compound; symmetry; system; theory; remark; surface energy [J/m2]
tetragonal Cu4 Ga1 Y5; P4/mmm, tetragonal; (110) surface plane, t_film = 7.3 Å; r²SCAN; -; 1.2
orthorhombic Br1 I1 Pb1; Pnma, orthorhombic; (110) surface plane, t_film = 10.0 Å; PBEsol+D3(BJ); doubtful: it includes the strain energy of another functional's geometry; 0.5
TaRu2Ge; I4/mmm; (100) surface, 6.2 Å film; r²SCAN+SOC; -; 2.4
HfNiGe; P63mc; (10-10) surface, 3.5 Å film; r²SCAN; -; 2.2